Computed values

DFT (r2SCAN) gives Be3 N9 Ta2 Ti5 (space group R3m, No. 160) a decomposition energy (negative if stable) of 34 meV atom⁻¹.

DFT (r2SCAN) gives B1 Co1 Y5 (space group P4/nmm, No. 129) a volume per atom of 25.7 A^3/atom.

r2SCAN+U predicts that Mn3 O4 Sr1 (space group Pmn21, No. 31) has a volume per atom of 14.9 A^3/atom.

DFT (r2SCAN) predicts that Cu1 Nb3 Re2 Ti2 (space group R-3m, No. 166) has a mass density of 10.62 g/cc, a cohesive energy per atom of 6.15 eV/atom and a density of states at the Fermi energy of 0.87 per eV per atom.

DFT (PBE) gives Al2 Ir1 La1 Si1 (space group I4mm, No. 107) a mass density of 7.03 g/cc, a decomposition energy (negative if stable) of 9 meV atom⁻¹, a cohesive energy per atom of 5.44 eV/atom and a density of states at the Fermi energy of 0.45 per eV per atom.

r2SCAN+rVV10 gives As2 Cl6 O2 (space group C2/m, No. 12) a volume per atom of 25.4 A^3/atom.

r2SCAN+U gives Al4 Ca1 Mn3 O12 (space group Im-3, No. 204) a volume per atom of 9.2 A^3/atom.

r2SCAN+U predicts that Cl6 Cr1 Mn2 (space group C2/m, No. 12) (remark: the magnetic order is undecided) has a largest atom-resolved magnetic moment of 4.47 μB, a Js of 0.32 T and an energy gain of the FM state over the most stable alternative spin configuration of -2 meV per magnetic atom.